First-principles data

Formula; Functional; Remark; Adatom binding energy relative to the free atom (negative = bound) [eV]
adsorbed W monomer on Al(111) stretched biaxially by 1.5%; DFT-PBEsol; the same calculation in r2SCAN+rVV10 missed its lab check on metal adatoms; -5.012